With r2SCAN+rVV10, we obtain for Hg2As3I [C2/c] a density of 7.80 g/cm³, an energy above competing phases of -20 meV/atom and a cohesive energy of 2.15 eV/atom.